Computed values

compound & system & method & remark & Fermi level, counted upwards from the conduction band minimum, at which the ion takes two electrons and parts into a neutral O vacancy and a distant ion (charge +1) [eV] \\
\hline
F on O's site in amorphous In-Zn oxide (In:Zn = 2:1) & at an O site originally bonded to In at 2.05 Å, In at 2.10 Å, In at 2.20 Å, In at 2.34 Å & HISS & a learned potential made the glass; not checked against measurements; one site in one model & 0.73 \\
F on O's site in amorphous InGaZnO4 of low density (4.75 g/cm³) & at an O site originally bonded to Ga at 1.83 Å, Ga at 1.85 Å, Zn at 1.90 Å & DD-PBE0 & a learned potential made the glass; not checked against measurements; one site in one model & -0.10 \\
single F-for-O substitution in an amorphous oxide with cation composition In:Ga:Zn = 3:1:2 & fourfold O site in the pristine host, with Ga at 1.95 Å and In at 2.08, 2.19 and 2.27 Å & HSE06 (relaxed in HSE06) & a learned potential made the glass; not checked against measurements; one site in one model & -0.02 \\
amorphous indium gallium oxide (1:2 In:Ga) with one O replaced by F & O site originally coordinated by three Ga at 1.90, 1.90 and 1.97 Å and one In at 2.54 Å & r²SCAN & a learned potential made the glass; not checked against measurements; one site in one model & 0.68 \\
F on O's site in amorphous Ga2O3 & at an O site originally bonded to Ga at 1.86 Å, Ga at 1.86 Å, Ga at 1.91 Å & DD-PBE0 & a learned potential made the glass; not checked against measurements; one site in one model & -0.85 \\